Compound; Symmetry; Method; Remark; Result; observed
Hf4CoCu; #123; r2SCAN meta-GGA; -; "magnetisation 0.13 T; spin polarisation at Fermi level -26 %"; -
Y3Ni8Cu; R3m; r2SCAN meta-GGA; -; "field gradient Vzz (Cu) -0.58 ×10²¹ V/m²; field gradient's asymmetry (Cu) 0.00; quadrupole coupling size (Cu) 3.08 MHz; highest NQR line (Cu) 1.54 MHz"; -
cesium telluride; #62; r2SCAN+rVV10; -; electron effective mass 0.32 m_e; -
IrPt3; #166; r2SCAN meta-GGA; -; resistivity times mean free path along worst axis 5.21 ×10⁻¹⁶ Ω m²; -
Sc4P3Se; #65; r2SCAN meta-GGA; -; "interband ε2 (3 eV) 11; interband ε2 (5 eV) 9.4"; -
BaCuZn; #12; r2SCAN meta-GGA; -; "mean Bader basin volume (Ba) 29.6 Å³; mean Bader basin volume (Cu) 21.7 Å³; mean Bader basin volume (Zn) 24.0 Å³"; -
CrZr2Se4; #12; r2SCAN meta-GGA; metallic, and in good metals electrons carry most of the heat; "bulk over shear modulus 1.52; longitudinal sound speed 4.30 km/s; transverse sound speed 2.54 km/s; mean sound speed 2.82 km/s; Debye temperature 299 K; minimum lattice thermal conductivity 0.66 W/(m K)"; -
Y3Fe4CmO12; #6; r2SCAN+U; -; "mean Bader charge (Y) 2.24 e; mean Bader charge (Fe) 1.89 e; mean Bader charge (Cm) 2.12 e; mean Bader charge (O) -1.37 e"; -
C6H17Ag2N3O5S2; #4; r2SCAN+rVV10; -; "electrons per atom (filled shells, Ag 4d) 9.9; band centre from the valence band top (filled shells, Ag 4d) -3.19 eV; electrons per atom (filled shells, C 2p) 2.4; band centre from the valence band top (filled shells, C 2p) -6.52 eV; electrons per atom (filled shells, O 2p) 4.8; band centre from the valence band top (filled shells, O 2p) -4.42 eV"; -
C6H10N3O6PZn; #2; r2SCAN+rVV10; -; "nearest neighbours (P–O) 1.52 Å; nearest neighbours (Zn–O) 1.91 Å"; -
ScTaN2; #160; r2SCAN meta-GGA; -; "bulk over shear modulus 1.44; longitudinal sound speed 7.50 km/s; transverse sound speed 4.50 km/s; mean sound speed 4.98 km/s; Debye temperature 669 K; minimum lattice thermal conductivity 1.9 W/(m K)"; -
C10H10O2; #2; r2SCAN+rVV10; -; bulk modulus 16 GPa; -
K2Li2ZrSe4; #12; r2SCAN meta-GGA; -; distance to the next valence band 0.04 eV; -
Mg2Au2Al; #127; r2SCAN meta-GGA; -; resistivity times mean free path along worst axis 11.7 ×10⁻¹⁶ Ω m²; -
potassium pentafluoroantimonate(III); #14; HSE06 hybrid DFT; -; calculated band gap 5.96 eV; -
YZrCu; #129; r2SCAN meta-GGA; -; "mean Bader basin volume (Y) 19.4 Å³; mean Bader basin volume (Zr) 18.7 Å³; mean Bader basin volume (Cu) 29.7 Å³"; -
Zr3NbZn2; #123; r2SCAN meta-GGA; -; "field gradient Vzz (Nb) 6.11 ×10²¹ V/m²; field gradient's asymmetry (Nb) 0.00; quadrupole coupling size (Nb) 47.3 MHz; highest NQR line (Nb) 7.88 MHz; field gradient Vzz (Zn) -0.84 ×10²¹ V/m²; field gradient's asymmetry (Zn) 0.00"; -
YPtGe2; Immm; r2SCAN meta-GGA; -; "elastic constant (C44) 73.0 GPa; elastic constant (C55) 39.8 GPa; elastic constant (C66) 56.9 GPa"; -
NiSb(PO4)2; #11; r2SCAN+U; -; "hole mass (along b) 1.5 m_e; hole mass (at 2° from the normal to the bc plane) 5.1 m_e"; -
C14H11O4Rb; #15; r2SCAN+rVV10; -; volume 10.3 Å³/atom; -
ScZrInAl; #99; r2SCAN meta-GGA; -; "interband ε2 (0.5 eV) 46; interband ε2 (0.75 eV) 37; interband ε2 (1 eV) 25; interband ε2 (1.25 eV) 27; interband ε2 (1.5 eV) 20; interband ε2 (2 eV) 16"; -
TaNi2B2; I4/mmm; r2SCAN meta-GGA; -; formation energy -0.55 eV/atom; -
MnFeRuGa; Cm; r2SCAN meta-GGA; -; "nearest neighbours (Mn–Fe) 2.55 Å; nearest neighbours (Fe–Ga) 2.57 Å; nearest neighbours (Mn–Ru) 2.58 Å"; -
potassium iodide; #225; r2SCAN+rVV10 shifted to the HSE06 gap; -; "refractive index at long wavelengths 1.72; electronic permittivity 2.97; refractive index at 589 nm 1.76; Abbe number 27; onset of direct absorption at 1 per μm 5.04 eV; calculated onset above band gap 0.01 eV"; refractive index 1.677 (cubic, at 589 nm, 298 K), electronic permittivity 2.7 (cubic)
KCdPuTe3; #63; r2SCAN+rVV10; -; magnetic moment 0.83 μB/atom; -
Zr6VGa2; P-62m; r2SCAN meta-GGA; -; formation energy -0.29 eV/atom; -
BaCo2Si2; #139; r2SCAN meta-GGA; -; mean interband ε2 from 800 to 2500 nm 25; -
Ti2ZnN; #194; r2SCAN meta-GGA; -; "width of hyperbolic range 0.00 eV; mean interband ε2 from 800 to 2500 nm 29"; -
Sc5Mg2Rh2Ag; #127; r2SCAN meta-GGA; -; "permittivity at 633 nm (ε1) -4.1; permittivity at 633 nm (ε2) 14"; -
PdSnS3; #12; r2SCAN+rVV10; -; "electrons per atom (filled shells, Pd 4d) 8.9; band centre from the valence band top (filled shells, Pd 4d) -2.32 eV; electrons per atom (filled shells, Sn 5s) 1.2; band centre from the valence band top (filled shells, Sn 5s) -8.49 eV; electrons per atom (filled shells, Sn 5p) 2.0; electrons per atom (filled shells, S 3p) 4.5"; -
Sr6Bi3Sb; #14; r2SCAN+rVV10; -; calculated band gap 0.81 eV; -
Sc6SiBi2; P-62m; r2SCAN meta-GGA; -; "colour CIELAB (L*) 70; colour CIELAB (a*) 5; colour CIELAB (b*) -2; colour CIELAB (C*) 5"; -